CsLaTe2 (space group R3m) / MACE-MPA-0+D3(BJ) (machine-learned potential) / E_form -1.5 eV atom⁻¹
BiSbO4 (space group Cm) / RPA@r2SCAN / E_form -1.4 eV atom⁻¹
Sr2AgP (space group R-3m) / HSE (remark: doubtful: it includes the strain energy of another functional's geometry) / E_form -0.7 eV atom⁻¹
InNbO4 (space group F-43m) / r²SCAN / E_form -2.3 eV atom⁻¹
BaSb2O6 (space group P4/mmm) / HSE (remark: doubtful: it includes the strain energy of another functional's geometry) / E_form -1.7 eV atom⁻¹
In4C2SSe (space group I-4) / vdW-DF3-opt2 / E_form 0.1 eV atom⁻¹
Li3CuCl4 (space group R3m) / HSE / E_form -1.6 eV atom⁻¹
CaCoRuGe2 (space group I-4m2) / HSE / E_form -0.4 eV atom⁻¹
AlGaTe2 (space group Cm) / r2SCAN+rVV10 (remark: doubtful: it includes the strain energy of another functional's geometry) / E_form -0.4 eV atom⁻¹
RuCu7 (space group Fm-3m) / r²SCAN / E_form 0.1 eV atom⁻¹
MgCd2PbSSe3 (space group Pm) / r2SCAN+SOC / E_form -0.8 eV atom⁻¹
Mg2LaNbO6 (space group R3) / MACE-MPA-0 (machine-learned potential) / E_form -3.0 eV atom⁻¹
CdTa2O6 (space group C2/m) / RPA@r2SCAN / E_form -2.7 eV atom⁻¹
Hg7S4Se3 (space group R3m) / GGA-PBEsol / E_form -0.2 eV atom⁻¹
AlTe (space group F-43m) / rev-vdW-DF2 / E_form 0.1 eV atom⁻¹
LuCuSn (space group P63mc) / r2SCAN+SOC / E_form -0.6 eV atom⁻¹
MoIr2Cu (space group P4/mmm) / PET-OMat-S (machine-learned potential) / E_form -0.1 eV atom⁻¹
MgAg2SiTe4 (space group I-42m) / WC (remark: doubtful: it includes the strain energy of another functional's geometry) / E_form -0.2 eV atom⁻¹
Ba2P (space group Pnnm) / PET-OMat-S (machine-learned potential) / E_form -0.8 eV atom⁻¹
SrAuZn2Sn (space group I4mm) / SevenNet-l3i5 (machine-learned potential) / E_form -0.5 eV atom⁻¹
CaNbO3 (space group I4/mcm) / r²SCAN / E_form -3.0 eV atom⁻¹
In7Sn2 (space group P-31m) / PET-OMAD-S (machine-learned potential) / E_form 0.0 eV atom⁻¹
Cs3AgAuCl2Br3 (space group I4mm) / DFT-LDA / E_form -1.3 eV atom⁻¹
Nb6PdRh (space group Pm-3) / TPSS (remark: doubtful: it includes the strain energy of another functional's geometry) / E_form -0.2 eV atom⁻¹